Formula & Space group & Theory & Result \\
\hline
VGa$_{2}$MgO$_{6}$ & P1 & r2SCAN+U & electrons per atom (filled shells, O 2p) 5.0; band centre from the valence band top (filled shells, O 2p) -3.52 eV \\
ScIrCuAl & F-43m & r²SCAN & electrons per atom (filled shells, Sc 3d) 2.0; band centre from the Fermi level (filled shells, Sc 3d) -2.80 eV; electrons per atom (filled shells, Ir 5d) 8.2; band centre from the Fermi level (filled shells, Ir 5d) -3.00 eV; electrons per atom (filled shells, Cu 3d) 9.7; band centre from the Fermi level (filled shells, Cu 3d) -3.53 eV \\
C$_{17}$H$_{19}$ClN$_{2}$S & Pc & r2SCAN+rVV10 & electrons per atom (filled shells, C 2p) 2.8; band centre from the valence band top (filled shells, C 2p) -4.27 eV; electrons per atom (filled shells, H 1s) 0.7; band centre from the valence band top (filled shells, H 1s) -5.25 eV; electrons per atom (filled shells, N 2p) 3.9; band centre from the valence band top (filled shells, N 2p) -5.50 eV \\
α-La$_{2}$S$_{3}$ & - & r2SCAN+rVV10 & electrons per atom (filled shells, La 5d) 1.8; electrons per atom (filled shells, La 4f) 0.2; band centre from the valence band top (filled shells, La 4f) -1.42 eV; electrons per atom (filled shells, S 3p) 4.7; band centre from the valence band top (filled shells, S 3p) -1.88 eV \\
Na$_{2}$Rb$_{3}$I$_{3}$Cl$_{2}$ & I4/mmm & r2SCAN+rVV10 & electrons per atom (filled shells, Rb 4p) 6.0; band centre from the valence band top (filled shells, Rb 4p) -9.40 eV; electrons per atom (filled shells, I 5p) 5.7; band centre from the valence band top (filled shells, I 5p) -0.42 eV; electrons per atom (filled shells, Cl 3p) 5.8; band centre from the valence band top (filled shells, Cl 3p) -2.07 eV \\
Ga$_{2}$Cr$_{3}$TaC$_{2}$ & P3m1 & r²SCAN & electrons per atom (filled shells, Ga 4p) 2.2; band centre from the Fermi level (filled shells, Ga 4p) -3.35 eV; electrons per atom (filled shells, C 2p) 3.3; band centre from the Fermi level (filled shells, C 2p) -4.69 eV \\
IrRh$_{2}$Ge$_{4}$ & C2/m & r²SCAN & electrons per atom (filled shells, Rh 4d) 8.4; band centre from the Fermi level (filled shells, Rh 4d) -2.80 eV; electrons per atom (filled shells, Ir 5d) 8.1; band centre from the Fermi level (filled shells, Ir 5d) -3.29 eV; electrons per atom (filled shells, Ge 4s) 1.5; band centre from the Fermi level (filled shells, Ge 4s) -8.68 eV \\
Al$_{2}$MnTe$_{4}$ & I$\bar{4}$2m & r2SCAN+rVV10 & electrons per atom (filled shells, Mn 3d) 5.4; band centre from the valence band top (filled shells, Mn 3d) -3.05 eV; electrons per atom (filled shells, Al 3p) 1.8; electrons per atom (filled shells, Te 5s) 1.7; band centre from the valence band top (filled shells, Te 5s) -10.94 eV; electrons per atom (filled shells, Te 5p) 4.5 \\
PdMg$_{4}$Ba & Pmma & r²SCAN & electrons per atom (filled shells, Ba 5p) 6.0; band centre from the Fermi level (filled shells, Ba 5p) -14.03 eV; electrons per atom (filled shells, Pd 4d) 9.7; band centre from the Fermi level (filled shells, Pd 4d) -3.26 eV \\
PuPa$_{2}$Sr$_{3}$As$_{6}$ & C2/m & r2SCAN+rVV10 & electrons per atom (filled shells, Pa 6d) 2.8; electrons per atom (filled shells, Pa 5f) 1.6; band centre from the Fermi level (filled shells, Pa 5f) -1.46 eV; electrons per atom (filled shells, Pu 6d) 2.2; electrons per atom (filled shells, Pu 5f) 5.3; band centre from the Fermi level (filled shells, Pu 5f) -1.20 eV \\
C$_{14}$H$_{9}$Cl$_{2}$N & P$\bar{1}$ & r2SCAN+rVV10 & electrons per atom (filled shells, Cl 3p) 5.1; band centre from the valence band top (filled shells, Cl 3p) -3.22 eV \\
L12 Ir$_{3}$Zr & - & r²SCAN & electrons per atom (filled shells, Zr 4d) 3.1; band centre from the Fermi level (filled shells, Zr 4d) -3.21 eV; electrons per atom (filled shells, Ir 5d) 7.9; band centre from the Fermi level (filled shells, Ir 5d) -3.00 eV \\
C14H28N4O18S2V2 & P-1 & r2SCAN+rVV10 & electrons per atom (filled shells, N 2p) 3.3; band centre from the valence band top (filled shells, N 2p) -7.84 eV; electrons per atom (filled shells, H 1s) 0.6; band centre from the valence band top (filled shells, H 1s) -6.44 eV; electrons per atom (filled shells, V 3d) 3.1; band centre from the valence band top (filled shells, V 3d) -3.09 eV \\
Sr2Pt3ZnAl4 & P-4m2 & r²SCAN & electrons per atom (filled shells, Pt 5d) 9.2; band centre from the Fermi level (filled shells, Pt 5d) -3.72 eV; electrons per atom (filled shells, Zn 3d) 9.9; band centre from the Fermi level (filled shells, Zn 3d) -7.69 eV; electrons per atom (filled shells, Al 3p) 2.4; band centre from the Fermi level (filled shells, Al 3p) -3.09 eV \\
LaPd4CuSb2 & R-3m & r²SCAN & electrons per atom (filled shells, La 5d) 2.0; band centre from the Fermi level (filled shells, La 5d) -2.20 eV; electrons per atom (filled shells, La 4f) 0.2; band centre from the Fermi level (filled shells, La 4f) -1.79 eV; electrons per atom (filled shells, Pd 4d) 9.4; band centre from the Fermi level (filled shells, Pd 4d) -3.20 eV \\
Sn$_{4}$Au$_{3}$IrBa$_{2}$ & P$\bar{4}$m2 & r²SCAN & electrons per atom (filled shells, Sn 5s) 1.6; band centre from the Fermi level (filled shells, Sn 5s) -7.48 eV; electrons per atom (filled shells, Sn 5p) 3.0; band centre from the Fermi level (filled shells, Sn 5p) -3.06 eV \\